First-principles data

Nb3Ge2 (P4/mbm, #127); DFT-r2SCAN; Drude plasma energy 3.7 eV; rms Fermi velocity √⟨v_F²⟩ 0.37 ×10⁶ m/s; density of states at the Fermi level for both spins 0.66 per eV per atom; λe-ph 0.89; transport e-ph coupling strength (λtr) 0.88; phonon energy ħω where cumulative λtr(ω) reaches λtr/2 16 meV
Sr3Ta2O8 (C2/c, #15); DFT-r2SCAN; √⟨u_a²⟩ of O at 298 K 0.088 Å; rms vibrational amplitude of O in the b direction at 298 K 0.090 Å; rms thermal displacement of O atoms parallel to c at 298 K 0.082 Å